Calculated properties

According to HSE06, a F–F defect pair (F(i)–F(i)) in cubic indium oxide (charge -1, spin 1/2, about C1 symmetry, nucleus: O with 3 In at 2.13 to 2.26 Å and 1 F at 2.31 Å, with the most spin) has a p contribution to the site's PAW-sphere spin magnetisation of 0.709 electrons.

At the rev-vdW-DF2 level, O3 adsorbed on bare Ti(0001) (coverage 0.84 per nm², reacted: split into 3 × O (on Ti), 2 O-O bonds opened) (remark: the same calculation in r2SCAN+rVV10 missed its lab check; the program warned about an electronic state) shows an E_ads for reactive adsorption from the gas phase (negative if exothermic) of -19.14 eV.

According to r²SCAN, an In atom (neighbours O at 2.06, 2.15, 2.15, 2.38 and 2.40 Å; nearest metal Ga at 3.01 Å; 1.93 Å from the defect) with the most spin in its sphere at an O vacancy (charge +1; the missing O was bonded to 2 In and 1 Ga; nearest metals Ga at 1.3 Å, In at 1.9 Å, In at 2.7 Å, Ga at 3.3 Å and Zn at 3.6 Å) in low-density a-InGaZnO4 model with ρ = 5.53 g·cm⁻³ (remark: not checked against measurements; a learned potential made the glass; this method's Ga and In couplings were 30 to 70% too small in two measured radicals; the isotropic part lacks core polarization; this form is never the stable one in HSE06) has a ¹¹⁵In Fermi contact hyperfine coupling of 1817 MHz, a ¹¹⁵In hyperfine interaction along the principal axis of weakest coupling of 1748 MHz, a ¹¹⁵In hyperfine coupling tensor principal component (intermediate in magnitude) of 1752 MHz and a ¹¹⁵In A-tensor principal value (largest by absolute value) of 1952 MHz.

According to rev-vdW-DF2, bulk solid VOF3 (layered structure, space group P21/c, 4 formula units per primitive cell) (remark: this method missed its lab check on differences between like compounds; melting and decomposition are ignored; the volume may be wrong, to judge by measurements; this functional's sublimation energies depend on the pseudopotentials) has a log₁₀(P_sat/Pa) at -150 °C of -2.2, a log₁₀(P_sat/Pa) at -100 °C of 2.8, a log₁₀(P_sat/Pa) at -50 °C of 5.6, a log₁₀(P_sat/Pa) at 25 °C of 7.9 and a sublimation temperature at 1 Torr vapor pressure of 164 K.